DFT results

DFT-HSE06 predicts that a P–Ti defect pair (P(Si)–Ti(Si)) in 4H-silicon carbide (4H polytype, charge 0, spin 1/2, on the quasi-cubic site of Si and the quasi-cubic site of Si, about C1 symmetry, nucleus: Si with 4 C at 1.85 to 1.91 Å, 3.17 Å from the atom with the most spin) (remark: the isotropic part lacks core polarization) has an isotropic ²⁹Si hyperfine parameter A_iso of -29.5 MHz and a silicon-29 dipolar hyperfine coupling constant (A∥ − A_iso)/2 of -1.18 MHz. DFT-HSE06 gives Au on Si's site next to Sb on Si's site in diamond cubic Si [Fd-3m] (charge 0, spin 1, about C3v symmetry, nucleus: Si with 4 Si at 2.36 Å, 5.9 Å from the atom with the most spin, mean of 6 alike) (remark: the ground state is unsure; the isotropic part lacks core polarization) an isotropic ²⁹Si hyperfine parameter A_iso of -11.8 MHz and a silicon-29 dipolar hyperfine coupling constant (A∥ − A_iso)/2 of -2.26 MHz.